Computed values

## K$_3$Ti$_8$Sb$_6$Te$_4$ in R$\bar{3}$m
r2SCAN+rVV10 results
energy of formation: -0.71 eV/atom

## Ca4Ga7AlO16 in P21
HSE06 hybrid DFT results
calculated band gap: 5.02 eV

## ZnPd(BO$_3$)$_2$ in P2$_1$/c
r2SCAN+rVV10 results
energy of formation: -1.78 eV/atom

## Cr$_2$O$_2$(TeO$_3$) in P$\bar{1}$
HSE06 hybrid DFT results
calculated band gap: 2.98 eV

## cubic ZnS
r2SCANh results
net moment: 0.00 μB/atom

## Cs$_2$Ba$_2$SrO$_4$ in P$\bar{3}$m1
r2SCAN+rVV10 results
energy of formation: -2.31 eV/atom

## Li$_3$NbSe$_4$ in Pna2$_1$
HSEsol results
calculated band gap: 2.66 eV

## Sc$_6$RuTe$_2$ in P$\bar{6}$2m
DFT-LDA results
shear modulus: 40 GPa
Young's modulus: 103 GPa

## Cd$_3$Al$_7$B$_{12}$ in P3m1, face: (1 0 15)
r2SCAN meta-GGA results
mean surface energy of the equilibrium shape: 0.61 J/m²
share of the equilibrium shape on its main form of face: 69 %
flatness of the equilibrium shape: 5.19
elongation of the equilibrium shape: 1
formation energy of a 5 nm particle: 0.060 eV per atom

## ZrV$_{17}$B$_{36}$ in P6/mmm
r2SCAN meta-GGA results
energy of formation: -0.77 eV/atom

## Ta4V3WSi16 in P222
r2SCAN meta-GGA results
density: 7.60 g/cm³
energy above competing phases: 69 meV/atom
states at Fermi level: 0.28 per eV per atom

## cubic spinel ZnV$_2$O$_4$(100) surface
RPBE results
adsorption energy of N by RPBE: 0.55 eV

## KBa7Sr7Cm(O2)16 in P1
HSE06 hybrid DFT results
calculated band gap: 4.68 eV

## TiW$_3$C$_4$ in R3m
r2SCAN meta-GGA results
energy of formation: -0.36 eV/atom

## FeSi2 in Cmce
HSE06 hybrid DFT results
calculated least direct gap: 1.69 eV
measured: smallest direct gap 0.89 eV (β, single crystal, n-type, extrapolated to 0 K, photoconductivity)

## BiAsS$_4$ in P2$_1$
r2SCAN+rVV10 results
energy of formation: -0.19 eV/atom